DFT results

[r²SCAN] InGaPAs (space group P3m1), -1.6% (101̄0) biaxial strain: calculated smallest valence-to-conduction band gap at the same k-point = 0.439 eV
[r²SCAN] ZrTi₄MoN₆ (space group P3m1): mass density = 6.410 g/cm3, mean nearest-neighbor separation = 2.132 Å, cell length a = 3.035 Å, c-axis length = 15.02 Å, avg. NN distance at the Mo site (6 neighbors) = 2.186 Å
[r²SCAN] InGa₂BSb₄ (space group R3m): formation energy = 0.07 eV atom⁻¹
[MACE-MPA-0 (machine-learned potential)] Li₄Se₃S (space group P3m1) (remark: without LO-TO splitting): highest Γ-point phonon frequency = 312 cm-1
[vdW-DF-cx] Hf₂V₄CN₅ (space group P3m1) (remark: doubtful: it includes the strain energy of another functional's geometry): formation energy = -1.28 eV atom⁻¹
[r2SCAN+D3(BJ)-ATM] infinite-layer SrCuO₂: ρλ figure of merit for c-axis transport = 2130 10⁻¹⁶ Ω m²
[HSEsol+SOC] SrMgAu2In2 (space group P-3m1): calculated band gap = 0.00 eV
[EAM (force field)] WCuAl₄ (space group I4/mmm): lowest zone-center optical phonon frequency (negative if imaginary) = -98.93 cm-1
[HSEsol] CsInSe₂ (space group C2/c): calculated smallest valence-to-conduction band gap at the same k-point = 2.862 eV
[EAM (force field)] FePdPt₂ (space group P4/mmm), uniaxial strain ∥ [110]: -0.75%: lowest zone-center optical phonon frequency (negative if imaginary) = 110.2 cm-1
[HISS] LaPd₂Si (space group R3̄m): V/N = 20.1 Å3/atom
[HSE] MgLa2Al (space group P4/mmm): calculated band gap = 0.00 eV
[HSE] TaTi3CN3 (space group P4mm): V/N = 9.8 Å3/atom
[GGA-PBEsol] VWSe₂Te₂ (space group P6̄m2): electronic DOS in a window of about ±0.2 eV centered on the Fermi energy = 0.259 states/eV per atom, degree of spin polarisation around E_F = -14.55 %, largest local spin magnetic moment μ_spin = 1.171 Bohr magnetons
[MS1] ScMo₂Al₄ (space group I4/mmm): V/N = 16.6 Å3/atom
[GGA-PBEsol] In₂Ga₂SbAs₃ (space group P3m1) (remark: without LO-TO splitting): highest Γ-point phonon frequency = 252 cm-1
[DD-r2SCANH] TiSi₃O₈ (space group Cmmm): calculated smallest valence-to-conduction band gap at the same k-point = 4.387 eV
[PET-MAD-S 1.6 (machine-learned potential)] Mg₃HgZn₄Te₈ (space group P3m1): arithmetic mean of the Voigt and Reuss shear moduli = 15.23 GPa, Young's modulus (Voigt–Reuss–Hill average) = 40.58 GPa, elastic modulus C11 = 62.59 GPa, elastic modulus C12 = 30.57 GPa, elastic modulus C13 = 24.48 GPa, elastic modulus C33 = 78.68 GPa
[r²SCAN] HfIrAg₂ (space group P4/mmm): product of resistivity and electron mean free path in the ab plane = 10.05 10⁻¹⁶ Ω m², ρλ figure of merit for c-axis transport = 13.15 10⁻¹⁶ Ω m²
[SevenNet-l3i5 (machine-learned potential)] Au₂CdGeTe₄ (space group I4̄): V/N = 32.8 Å3/atom
[GGA-PBEsol] R-diniobium pentoxide: cell length a = 12.87 Å, lattice parameter b = 3.820 Å, c-axis length = 3.958 Å, mass density = 4.537 g/cm3, mean nearest-neighbor separation = 1.859 Å, β angle of the conventional unit cell = 90.66 deg [observed: Nb2O5 (phase not stated): density 4.55 g/cm³]
[HSE] BaAgCu (space group P6̄m2): formation energy = -0.15 eV atom⁻¹
[r²SCAN] WTi₂ZrC₄ (space group R3m): electronic DOS in a window of about ±0.2 eV centered on the Fermi energy = 0.235 states/eV per atom
[HSE03] Ba₃GeSn₂O₉ (space group P3̄m1), same cell size and shape as Ba₃PbSn₂O₉ (remark: doubtful): calculated band gap = 0.70 eV